Calculated properties

Within r²SCAN+rVV10, Ti-doped wurtzite Zn0.67Mg0.33O with Ti on 4.17% of cation sites and charge-compensating vacancies on 4.17% of cation sites (stress-free, one quasi-random Zn28Mg16Ti2O48 cell) (remark: not checked against measurements) is found to have an a of 3.279 Å and a c-axis lattice parameter of 4.974 Å.
Within LDA, polar orthorhombic (Pca21) HfO2 with Y on 12.5% of the cation sites and compensating vacancies on 3.12% of the O sites ((001) film at +2% biaxial strain, one quasi-random Hf28Y4O62 cell) (remark: not checked against measurements) is found to have an a of 5.291 Å, a b-axis lattice parameter of 5.117 Å and a c-axis lattice parameter of 4.996 Å.
GaN:Sr,Ge (16.7 and 16.7 cat%, respectively), layered hexagonal structure with the layers fixed flat (stress-free, one quasi-random Ga32Sr8Ge8N48 cell) was studied in LDA (remark: not checked against measurements), where its a equals 3.439 Å and its c-axis lattice parameter equals 4.751 Å.
Within LDA, PbTiO3 (perovskite, 8 f.u. cell, 2 Zr in place of Ti) (one quasi-random cell, stress-free, space group P4mm, pseudocubic axes a ≤ b ≤ c) (remark: not checked against measurements; functionals give different forms of the perovskite cell) is found to have a lattice constant a of 3.900 Å, a unit cell parameter b of 3.900 Å, a c-axis lattice constant of 4.177 Å, a formula-unit volume of 63.52 Å3 and a mean angle subtended at a shared anion by adjacent octahedral cations of 166.4 deg.
Within LDA, wurtzite GaN with Zn on 25% of the cation sites and Sn on 25% of the cation sites (stress-free, one quasi-random Ga24Zn12Sn12N48 cell) (remark: not checked against measurements) is found to have an a of 3.247 Å and a c-axis lattice parameter of 5.280 Å.
Within PBEsol, Al-doped layered hexagonal ZnO with charge-compensating cation vacancies (Al on 4.17%, vacancies on 2.08% of cation sites), layers held flat (stress-free, one quasi-random Zn45Al2O48 cell) is found to have an a of 3.402 Å and a c-axis lattice parameter of 4.467 Å.
Within r2SCAN, Be+Zr co-substituted GaN in the zinc blende structure (cation site fractions: Be 25%, Zr 25%) (stress-free, one quasi-random Ga24Be12Zr12N48 cell) (remark: not checked against measurements) is found to have an a of 4.506 Å.
(In, Cl) co-doped rutile TiO2 with 1 In replacing Ti and 1 Cl replacing O in 16 formula units (lowest arrangement found, stress-free, space group Cm, the ideal rutile cell's axes a ≤ b) was studied in r²SCAN+rVV10 (remark: not checked against measurements; the rutile cell can't hold a distortion that may lower it), where its lattice constant a equals 4.635 Å, its unit cell parameter b equals 4.671 Å, its c-axis lattice constant equals 2.986 Å, its formula-unit volume equals 32.31 Å3 and its max(abs(α − 90°), abs(β − 90°), abs(γ − 90°)) equals 1.9 deg.
Within r²SCAN+rVV10, Ruddlesden-Popper Ba4Hf3O10 ((001) film at -2% biaxial strain, space group Cmce, the ideal Ruddlesden-Popper cell's axes a ≤ b) (remark: not checked against measurements) is found to have a lattice constant a of 4.079 Å, a unit cell parameter b of 4.079 Å, a c-axis lattice constant of 30.462 Å, a formula-unit volume of 253.41 Å3 and a mean angle subtended at a shared anion by adjacent octahedral cations of 174.9 deg.
perovskite BaZrO3 with 1 Al and 1 Ta both substituting for Zr per 8 formula units (lowest arrangement found, stress-free, space group Pm-3m, pseudocubic axes a ≤ b ≤ c) was studied in r²SCAN+rVV10 (remark: not checked against measurements), where its lattice constant a equals 4.144 Å, its unit cell parameter b equals 4.144 Å, its c-axis lattice constant equals 4.144 Å, its formula-unit volume equals 71.17 Å3 and its mean angle subtended at a shared anion by adjacent octahedral cations equals 180.0 deg.
Within r2SCAN, ZrO2:Sn (Pca2₁, Sn on 6.25% of cation sites) ((111) film at 0% biaxial strain, one quasi-random Zr30Sn2O64 cell) (remark: not checked against measurements) is found to have an a of 5.300 Å, a b-axis lattice parameter of 5.063 Å and a c-axis lattice parameter of 5.095 Å.
rutile TiO2 codoped with 1 Dy_Ti and 1 Ta_Ti per 16 f.u. (lowest arrangement found, stress-free, space group Cm, the ideal rutile cell's axes a ≤ b) was studied in r²SCAN+rVV10 (remark: not checked against measurements; the rutile cell can't hold a distortion that may lower it), where its lattice constant a equals 4.621 Å, its unit cell parameter b equals 4.621 Å, its c-axis lattice constant equals 2.997 Å, its formula-unit volume equals 32.00 Å3 and its max(abs(α − 90°), abs(β − 90°), abs(γ − 90°)) equals 0.4 deg.
Within r2SCAN, rock salt AlN with Sb on 8.33% of the cation sites (stress-free, one quasi-random Al44Sb4N48 cell) (remark: not checked against measurements) is found to have an a of 4.158 Å.
Within PBEsol, Mg+Ta co-substituted GaN in the zinc blende structure (cation site fractions: Mg 4.17%, Ta 2.08%) (stress-free, one quasi-random Ga45Mg2TaN48 cell) (remark: not checked against measurements) is found to have an a of 4.514 Å.
Within r²SCAN+rVV10, layered hexagonal (held flat) AlN with Mg on 8.33% of the cation sites and Hf on 8.33% of the cation sites (clamped to the wurtzite phase's (0001) plane at -1% biaxial strain, one quasi-random Al40Mg4Hf4N48 cell) (remark: not checked against measurements) is found to have an a of 3.139 Å and a c-axis lattice parameter of 4.529 Å.
Within HSE06, Hf0.5Zr0.5O2:(Y,W) in the polar Pca2₁ phase, on 6.25% and 3.12% of cation sites respectively (stress-free, one quasi-random Zr15Hf14Y2WO64 cell) (remark: not checked against measurements) is found to have an a of 5.270 Å, a b-axis lattice parameter of 5.060 Å and a c-axis lattice parameter of 5.087 Å.